Calculated properties

Formula, System, Method, Length of the shortest tungsten–tungsten bond [Å], d_max(W–W) [Å], Surface–adsorbate W–C bond length [Å]
bare W(110), "surface W atom (bonded to 10 W, and to C of the adsorbate; level with the adsorbate-free surface's top heavy atom) beside intact adsorbed EtCOOH, coverage 0.88 per nm²", r²SCAN+rVV10, 2.69, 3.33, 2.20